Simulation summary

| compound | space group | system | theory | result |
|---|---|---|---|---|
| Cs<sub>2</sub>HfP<sub>2</sub> | Ibam | temperature: 300 | Boltzmann equation in PET-MAD, on a structure that the potential relaxed and DFT didn't | relative coherence contribution to the lattice thermal conductivity at room temperature (BTE, machine-learned potential) 9 %; 4-phonon scattering normalised by total scattering for heat-transporting modes at room temperature (phonon Boltzmann equation, MLFF) 15 %; Λ at κ<sub>cum</sub>/κ<sub>L</sub> = 0.5 (MLP-based phonon BTE, 300 K) 7.1 nm |
| SrPtO<sub>3</sub> | Cmcm | temperature: 300 | Boltzmann equation in PET-MAD, on a structure that the potential relaxed and DFT didn't | relative coherence contribution to the lattice thermal conductivity at room temperature (BTE, machine-learned potential) 1 %; 4-phonon scattering normalised by total scattering for heat-transporting modes at room temperature (phonon Boltzmann equation, MLFF) 5 %; Λ at κ<sub>cum</sub>/κ<sub>L</sub> = 0.5 (MLP-based phonon BTE, 300 K) 59.2 nm |
| bismuth arsenate (BiAsO<sub>4</sub>) | I4<sub>1</sub>/amd | temperature: 300 | Boltzmann equation in PET-MAD, on a structure that the potential relaxed and DFT didn't | relative coherence contribution to the lattice thermal conductivity at room temperature (BTE, machine-learned potential) 10 %; 4-phonon scattering normalised by total scattering for heat-transporting modes at room temperature (phonon Boltzmann equation, MLFF) 12 %; Λ at κ<sub>cum</sub>/κ<sub>L</sub> = 0.5 (MLP-based phonon BTE, 300 K) 9.3 nm |
| ScGaO3 | R3c | temperature: 300 | Boltzmann equation in PET-OMAD, on a structure that the potential relaxed and DFT didn't | relative coherence contribution to the lattice thermal conductivity at room temperature (BTE, machine-learned potential) 7 %; 4-phonon scattering normalised by total scattering for heat-transporting modes at room temperature (phonon Boltzmann equation, MLFF) 6 %; Λ at κ<sub>cum</sub>/κ<sub>L</sub> = 0.5 (MLP-based phonon BTE, 300 K) 31.5 nm |
| SrPtRh<sub>2</sub>O<sub>6</sub> | C2/m | temperature: 300 | Boltzmann equation in PET-MAD, on a structure that the potential relaxed and DFT didn't | relative coherence contribution to the lattice thermal conductivity at room temperature (BTE, machine-learned potential) 1 %; 4-phonon scattering normalised by total scattering for heat-transporting modes at room temperature (phonon Boltzmann equation, MLFF) 5 %; Λ at κ<sub>cum</sub>/κ<sub>L</sub> = 0.5 (MLP-based phonon BTE, 300 K) 33.4 nm |
| Cd2Pt3O8 | P63mc | temperature: 300 | Boltzmann equation in PET-MAD, on a structure that the potential relaxed and DFT didn't | relative coherence contribution to the lattice thermal conductivity at room temperature (BTE, machine-learned potential) 4 %; 4-phonon scattering normalised by total scattering for heat-transporting modes at room temperature (phonon Boltzmann equation, MLFF) 5 %; Λ at κ<sub>cum</sub>/κ<sub>L</sub> = 0.5 (MLP-based phonon BTE, 300 K) 42.4 nm |
| KAlSiS4 | I222 | temperature: 300 | Boltzmann equation in PET-MAD, on a structure that the potential relaxed and DFT didn't | relative coherence contribution to the lattice thermal conductivity at room temperature (BTE, machine-learned potential) 5 %; 4-phonon scattering normalised by total scattering for heat-transporting modes at room temperature (phonon Boltzmann equation, MLFF) 17 %; Λ at κ<sub>cum</sub>/κ<sub>L</sub> = 0.5 (MLP-based phonon BTE, 300 K) 9.3 nm |
| K<sub>2</sub>SnWO<sub>6</sub> | Fm-3m | temperature: 300, grain: 20 | Boltzmann equation in PET-MAD, on a structure that the potential relaxed and DFT didn't | relative coherence contribution to the lattice thermal conductivity at room temperature (BTE, machine-learned potential) 3 %; 4-phonon scattering normalised by total scattering for heat-transporting modes at room temperature (phonon Boltzmann equation, MLFF) 8 %; Λ at κ<sub>cum</sub>/κ<sub>L</sub> = 0.5 (MLP-based phonon BTE, 300 K) 31.6 nm; κ<sub>l</sub>,avg (grain size 20 nm, 300 K, MLIP-BTE) 6.97 W/(m·K) |
| IrAsTe | P213 | temperature: 300 | Boltzmann equation in PET-MAD, on a structure that the potential relaxed and DFT didn't | relative coherence contribution to the lattice thermal conductivity at room temperature (BTE, machine-learned potential) 0.0 %; 4-phonon scattering normalised by total scattering for heat-transporting modes at room temperature (phonon Boltzmann equation, MLFF) 2 %; Λ at κ<sub>cum</sub>/κ<sub>L</sub> = 0.5 (MLP-based phonon BTE, 300 K) 112.7 nm |
| MgMoN2 | P63/mmc | temperature: 300 | Boltzmann equation in PET-MAD, on a structure that the potential relaxed and DFT didn't | relative coherence contribution to the lattice thermal conductivity at room temperature (BTE, machine-learned potential) 0.0 %; 4-phonon scattering normalised by total scattering for heat-transporting modes at room temperature (phonon Boltzmann equation, MLFF) 3 %; Λ at κ<sub>cum</sub>/κ<sub>L</sub> = 0.5 (MLP-based phonon BTE, 300 K) 61.7 nm |
| K<sub>4</sub>UO<sub>5</sub> | P4/n | temperature: 300 | Boltzmann equation in PET-OMat, on a structure that the potential relaxed and DFT didn't | relative coherence contribution to the lattice thermal conductivity at room temperature (BTE, machine-learned potential) 11 %; 4-phonon scattering normalised by total scattering for heat-transporting modes at room temperature (phonon Boltzmann equation, MLFF) 8 %; Λ at κ<sub>cum</sub>/κ<sub>L</sub> = 0.5 (MLP-based phonon BTE, 300 K) 28.2 nm |
| NaInSnO<sub>4</sub> | Pnma | temperature: 300 | Boltzmann equation in PET-MAD, on a structure that the potential relaxed and DFT didn't | relative coherence contribution to the lattice thermal conductivity at room temperature (BTE, machine-learned potential) 7 %; 4-phonon scattering normalised by total scattering for heat-transporting modes at room temperature (phonon Boltzmann equation, MLFF) 12 %; Λ at κ<sub>cum</sub>/κ<sub>L</sub> = 0.5 (MLP-based phonon BTE, 300 K) 19.4 nm |
| AgCu<sub>2</sub>PSe<sub>4</sub> | Pmn2<sub>1</sub> | temperature: 300 | Boltzmann equation in PET-MAD, on a structure that the potential relaxed and DFT didn't | relative coherence contribution to the lattice thermal conductivity at room temperature (BTE, machine-learned potential) 25 %; 4-phonon scattering normalised by total scattering for heat-transporting modes at room temperature (phonon Boltzmann equation, MLFF) 21 %; Λ at κ<sub>cum</sub>/κ<sub>L</sub> = 0.5 (MLP-based phonon BTE, 300 K) 14.6 nm |
| Ti<sub>2</sub>Os<sub>3</sub>Sb<sub>2</sub> | R3m | temperature: 300 | Boltzmann equation in PET-MAD, on a structure that the potential relaxed and DFT didn't | relative coherence contribution to the lattice thermal conductivity at room temperature (BTE, machine-learned potential) 1 %; 4-phonon scattering normalised by total scattering for heat-transporting modes at room temperature (phonon Boltzmann equation, MLFF) 3 %; Λ at κ<sub>cum</sub>/κ<sub>L</sub> = 0.5 (MLP-based phonon BTE, 300 K) 48.1 nm |
| potassium lanthanum fluoride (KLaF<sub>4</sub>) | P4/mmm | temperature: 300 | Boltzmann equation in PET-MAD, on a structure that the potential relaxed and DFT didn't | relative coherence contribution to the lattice thermal conductivity at room temperature (BTE, machine-learned potential) 5 %; 4-phonon scattering normalised by total scattering for heat-transporting modes at room temperature (phonon Boltzmann equation, MLFF) 9 % |